DFT results

(100) CuAg3 surface (P4/nmm), 8.5 Å film
functional: r2SCAN meta-GGA
mean distance to the nearest neighbour: 2.676 Å
distance between the film's outermost nuclei: 7.171 Å
shortest distance between two atoms: 2.403 Å

In2AsSb (Pmc21), neutral O interstitial, 32-atom cell
functional: r2SCAN meta-GGA
largest shift of a host atom: 0.754 Å

Ta2W2Mo (R-3m)
functional: DFT (PBEsol)
density of states within about 0.2 eV of the Fermi level: 0.503 states/eV per atom
shear modulus (Hill average): 101.3 GPa
Young's modulus (Hill average): 269.8 GPa
elastic constant C11: 394.9 GPa
elastic constant C12: 199.9 GPa
elastic constant C13: 205.6 GPa

Sn2Pt2Mg3 (P6_3/mmc), Ag-for-Mg substitution (11-fold site), 1 in 18
functional: DFT (PBEsol)
substitution energy: 0.35 eV

Ag2CaGeF8 (Cmmm)
functional: HSE06 hybrid DFT
calculated band gap: 3.81 eV

Zr4C3P (R-3m)
functional: r2SCAN meta-GGA
density of states within about 0.2 eV of the Fermi level: 0.151 states/eV per atom

TiTaCN (R3m), B substituting for C, 1 in 7
functional: LAK
remark: doubtful: it includes the strain energy of another functional's geometry
substitution energy: 0.51 eV

(110) SrGeV2O8 surface (C2/m), 9.2 Å film
functional: HSE06 hybrid DFT
mean distance to the nearest neighbour: 1.766 Å
distance between the film's outermost nuclei: 11.25 Å
shortest distance between two atoms: 1.571 Å

(010) BiHfSr2O6 surface (P2_1/c), 8.9 Å film
functional: MACE-MPA-0 (machine-learned potential)
surface energy: 0.74 J/m²

Zr7C3N4 (C2/m), P-for-N substitution (site 1 of 2), 1 in 12
functional: r2SCAN meta-GGA
density of states within about 0.4 eV of the Fermi level: 0.255 states/eV per atom

GaY8Ge3Te4 (R-3m), neutral antisite Ge on the Te sublattice (site 2 of 2), 32-atom cell
functional: r2SCAN+SOC
density of states within about 0.4 eV of the Fermi level: 0.478 states/eV per atom

Pd5TiSi (P4/mmm), neutral Pd vacancy (11-fold site), 28-atom cell, from the pure elements
functional: r2SCAN meta-GGA
formation energy: 2.17 eV